First-principles data

We ran PBEsol+DMFT on CrGaSe$_{3}$ (Cmc2$_{1}$, orthorhombic) and found that its maximum PM-phase persistent d-shell moment is 3.244 μB and its largest instantaneous d-shell magnetic moment is 3.443 μB. When $\mathrm{Sb_{Nb}}$ (8-fold site) in Nb$_{5}$Se$_{2}$ (I4/mmm, tetragonal) (1/25 substitution) is calculated with rVV10, the electronic density of states near the Fermi level (within about 0.4 eV) is 0.769 states/eV per atom. We ran HSE06 hybrid DFT on the (001) surface of Pd6CuAl2 (Fmmm) (18.2 Å film) and found that its calculated band gap is 0.00 eV. We ran r2SCAN-L on $\mathrm{P_{B}}$ in CrB$_{4}$ (Immm, orthorhombic) (1/24 substitution) and found that its electronic density of states near the Fermi level (within about 0.4 eV) is 0.159 states/eV per atom. We ran r2SCAN meta-GGA on the (11-20) surface of CaSn2 (R-3m) (6.6 Å film) and found that its γ$_{surf}$ is 0.78 J/m^2. We ran r2SCAN meta-GGA on $\mathrm{P_{O}}$ (next to 3 Sc and 1 Zn) in ScZnGaO$_{4}$ (R3m, rhombohedral) (1/16 substitution) and found that its net magnetic moment of the simulation cell (spin only) is 0.999 μB and its maximum local spin moment is 0.347 μB. When Ni substituting for Co (14-fold site) in Hf2ZrCo3 (P4/mmm) (1 in 12) is calculated with DFT (PBEsol), the ΔE$_{sub}$ is -0.13 eV. We ran SOGGA on the (110) face of NiAl$_{4}$ (I4/mmm, tetragonal) (3.9 Å thick film) and found that its calculated band gap is 0.00 eV. We ran DFT (PBEsol) on $\mathrm{Al_{As}}^{×}$ in ordered AlP$_{0.25}$As$_{0.5}$Sb$_{0.25}$ (Amm2, orthorhombic) (32-atom simulation cell, with respect to the elemental phases) and found that its formation enthalpy is 2.90 eV. We ran MGGAC on a freestanding sheet of MgSnAt$_{4}$ (C2/m, monoclinic) (2 ML) and found that its calculated lowest direct bandgap is 2.475 eV. When $\mathrm{V_{Fe}}^{×}$ (11-fold site) in Fe$_{3}$GeTe$_{2}$ (P6$_{3}$/mmc, hexagonal) (calculated in a cell of 36 atoms) is calculated with N12, the electronic density of states near the Fermi level (within about 0.4 eV) is 0.898 states/eV per atom, the DOS spin polarization near E$_{F}$ is -24.93 %, the net magnetic moment of the simulation cell (spin only) is 34.48 μB and the maximum local spin moment is 2.349 μB. When Al3B2P5 (R3m) is calculated with HSE06 hybrid DFT, the calculated widest DOS gap near the Fermi level E$_{F}$ is 1.671 eV and the calculated electronic gap between occupied and empty levels is 1.671 eV. When Sc$_{3}$S$_{2}$ (R-3m, rhombohedral) is calculated with HISS, the calculated band gap is 0.00 eV. We ran r2SCAN meta-GGA on $\mathrm{B_{C}}$ (next to 6 Nb) in TiNb$_{5}$C$_{2}$N$_{4}$ (P1, triclinic) (1/8 substitution) and found that its electronic density of states near the Fermi level (within about 0.4 eV) is 0.376 states/eV per atom. We ran r2SCAN meta-GGA on Ga substituting for Cu in NiAs-type SnCu (P63/mmc) (1 in 16) and found that its a is 4.178 Å, its length of lattice vector c is 5.003 Å, its mean dopant-site bond length (CN = 8) is 2.744 Å and its atomic volume change ΔΩ/Ω$_{0}$ is 1.668 %. We ran SOGGA on Si substituting for Ga in IrGa4Al (I4/mcm) (1 in 16) (remark: doubtful) and found that its electronic density of states near the Fermi level (within about 0.4 eV) is 0.358 states/eV per atom.